First-principles data

wurtzite beryllium telluride in P6₃mc
functional: HSE06 with spin-orbit coupling
HSE06 direct–fundamental gap difference including SOC: 0.66 eV
HSE06 energy gap without minus with spin-orbit interaction: 0.33 eV

K2BiSbTe4 in R-3m
functional: HSE06 with spin-orbit coupling
HSE06 direct–fundamental gap difference including SOC: 0.30 eV
HSE06 energy gap without minus with spin-orbit interaction: 0.51 eV

CaLu₂ZrTe₆ (calcium lutetium zirconium telluride) in C2/m
functional: HSE06 with spin-orbit coupling
HSE06 direct–fundamental gap difference including SOC: 0.60 eV
HSE06 energy gap without minus with spin-orbit interaction: 0.33 eV

monoclinic bismuth scandium oxide
functional: HSE06 with spin-orbit coupling
HSE06 direct–fundamental gap difference including SOC: 0.16 eV
HSE06 energy gap without minus with spin-orbit interaction: 0.27 eV

CuGaTeSe in I2₁2₁2₁
functional: HSE06 with spin-orbit coupling
HSE06 direct–fundamental gap difference including SOC: 0.00 eV
HSE06 energy gap without minus with spin-orbit interaction: 0.17 eV

InAl2Sb3 in C222
functional: HSE06 with spin-orbit coupling
HSE06 direct–fundamental gap difference including SOC: 0.00 eV
HSE06 energy gap without minus with spin-orbit interaction: 0.22 eV

BeGeSi₂As₂ in Cmc2₁
functional: HSE06 with spin-orbit coupling
HSE06 direct–fundamental gap difference including SOC: 0.09 eV
HSE06 energy gap without minus with spin-orbit interaction: 0.06 eV

NaBiSe₂ (sodium bismuth selenide) in I4₁/amd
functional: HSE06 with spin-orbit coupling
HSE06 direct–fundamental gap difference including SOC: 0.00 eV
HSE06 energy gap without minus with spin-orbit interaction: 0.85 eV

CuBe₂AlTe₄ (copper beryllium aluminum telluride) in Pmn2₁
functional: HSE06 with spin-orbit coupling
HSE06 direct–fundamental gap difference including SOC: 0.32 eV
HSE06 energy gap without minus with spin-orbit interaction: 0.23 eV

CsNaSn2O3 in R32
functional: HSE06 with spin-orbit coupling
HSE06 direct–fundamental gap difference including SOC: 0.12 eV
HSE06 energy gap without minus with spin-orbit interaction: 0.02 eV

indium(II) selenide in Pnnm
functional: HSE06 with spin-orbit coupling
HSE06 direct–fundamental gap difference including SOC: 0.42 eV
HSE06 energy gap without minus with spin-orbit interaction: 0.01 eV

Cs₂CaSnBr₆ (cesium calcium tin bromide) in P2₁/c
functional: HSE06 with spin-orbit coupling
HSE06 direct–fundamental gap difference including SOC: 0.00 eV
HSE06 energy gap without minus with spin-orbit interaction: 0.23 eV

BaBiSe2F in P4/nmm
functional: HSE06 with spin-orbit coupling
HSE06 direct–fundamental gap difference including SOC: 0.00 eV
HSE06 energy gap without minus with spin-orbit interaction: 0.50 eV

Bi₂MgTe₄ (bismuth magnesium telluride) in C2/m
functional: HSE06 with spin-orbit coupling
HSE06 direct–fundamental gap difference including SOC: 0.04 eV
HSE06 energy gap without minus with spin-orbit interaction: 0.62 eV

RbTlSn₂O₃ (rubidium thallium tin oxide) in P2₁3
functional: HSE06 with spin-orbit coupling
HSE06 direct–fundamental gap difference including SOC: 0.04 eV
HSE06 energy gap without minus with spin-orbit interaction: 0.08 eV

CuHgBeAlTe₄ in I4̄
functional: HSE06 with spin-orbit coupling
HSE06 direct–fundamental gap difference including SOC: 0.05 eV
HSE06 energy gap without minus with spin-orbit interaction: 0.24 eV

Ag2MgGeSe4 in P-42m
functional: HSE06 with spin-orbit coupling
HSE06 direct–fundamental gap difference including SOC: 0.19 eV
HSE06 energy gap without minus with spin-orbit interaction: 0.09 eV

ZnBe₄PoTe₄ in R3m
functional: HSE06 with spin-orbit coupling
HSE06 direct–fundamental gap difference including SOC: 0.71 eV
HSE06 energy gap without minus with spin-orbit interaction: 0.85 eV

lead disulfide in I4/mcm
functional: HSE06 with spin-orbit coupling
HSE06 direct–fundamental gap difference including SOC: 0.87 eV
HSE06 energy gap without minus with spin-orbit interaction: 0.28 eV

NiHf2S4 in C2/m
functional: HSE06 with spin-orbit coupling
HSE06 direct–fundamental gap difference including SOC: 0.00 eV
HSE06 energy gap without minus with spin-orbit interaction: 0.01 eV

BaInI₂F in P4/nmm
functional: HSE06 with spin-orbit coupling
HSE06 direct–fundamental gap difference including SOC: 0.00 eV
HSE06 energy gap without minus with spin-orbit interaction: 0.10 eV

Lu₂Bi₂Hf₃O₁₂ (lutetium bismuth hafnium oxide) in P1̄
functional: HSE06 with spin-orbit coupling
HSE06 direct–fundamental gap difference including SOC: 0.17 eV
HSE06 energy gap without minus with spin-orbit interaction: 0.51 eV

InAlSi₂Se₄S₂ in P1
functional: HSE06 with spin-orbit coupling
HSE06 direct–fundamental gap difference including SOC: 0.17 eV
HSE06 energy gap without minus with spin-orbit interaction: 0.03 eV

SbSiTe3 in R-3
functional: HSE06 with spin-orbit coupling
HSE06 direct–fundamental gap difference including SOC: 0.00 eV
HSE06 energy gap without minus with spin-orbit interaction: 0.26 eV

aluminium monoxycarbide in I4̄2d
functional: HSE06 with spin-orbit coupling
HSE06 direct–fundamental gap difference including SOC: 0.44 eV
HSE06 energy gap without minus with spin-orbit interaction: 0.00 eV

La2BiO2 in P21/c
functional: HSE06 with spin-orbit coupling
HSE06 direct–fundamental gap difference including SOC: 0.27 eV
HSE06 energy gap without minus with spin-orbit interaction: 0.12 eV

Ca₄Bi₂O (calcium bismuth oxide) in Pnma
functional: HSE06 with spin-orbit coupling
HSE06 direct–fundamental gap difference including SOC: 0.00 eV
HSE06 energy gap without minus with spin-orbit interaction: 0.47 eV

SrAg₂SiS₄ in I222
functional: HSE06 with spin-orbit coupling
HSE06 direct–fundamental gap difference including SOC: 0.40 eV
HSE06 energy gap without minus with spin-orbit interaction: 0.01 eV

MgAl₂GeAs₄ in I4̄2m
functional: HSE06 with spin-orbit coupling
HSE06 direct–fundamental gap difference including SOC: 0.26 eV
HSE06 energy gap without minus with spin-orbit interaction: 0.09 eV

TlBiS2 in P63/mmc
functional: HSE06 with spin-orbit coupling
HSE06 direct–fundamental gap difference including SOC: 0.00 eV
HSE06 energy gap without minus with spin-orbit interaction: 0.58 eV

PbSnTe₂ (lead tin telluride) in R3̄m
functional: HSE06 with spin-orbit coupling
HSE06 direct–fundamental gap difference including SOC: 0.00 eV
HSE06 energy gap without minus with spin-orbit interaction: 0.60 eV

niobium(IV) oxide in P2₁/c
functional: HSE06 with spin-orbit coupling
HSE06 direct–fundamental gap difference including SOC: 0.40 eV
HSE06 energy gap without minus with spin-orbit interaction: 0.02 eV